First-principles data

DFT-r2SCAN gives LaRuF6 (space group Fm-3m) a mean Bader atomic volume of lanthanum of 19.7 Å³, a mean Bader atomic volume of ruthenium of 12.4 Å³ and a mean Bader atomic volume of fluorine of 16.8 Å³. DFT-r2SCAN gives CaScMg2Pd4 (space group R-3m, #166) a mean Bader atomic volume of calcium of 12.4 Å³, a mean Bader atomic volume of scandium of 10.4 Å³, a mean Bader atomic volume of magnesium of 6.3 Å³ and a mean Bader atomic volume of palladium of 26.9 Å³. r2SCAN+rVV10 gives Fr2TeBr4Cl2 (space group I4/mmm) a mean Bader atomic volume of francium of 41.5 Å³, a mean Bader atomic volume of tellurium of 18.5 Å³, a mean Bader atomic volume of bromine of 37.4 Å³ and a mean Bader atomic volume of chlorine of 32.9 Å³. r2SCAN+U+rVV10 gives PbInCrCl6 (space group P312) a mean Bader atomic volume of lead of 24.8 Å³, a mean Bader atomic volume of indium of 30.5 Å³, a mean Bader atomic volume of chromium of 9.3 Å³ and a mean Bader atomic volume of chlorine of 31.6 Å³.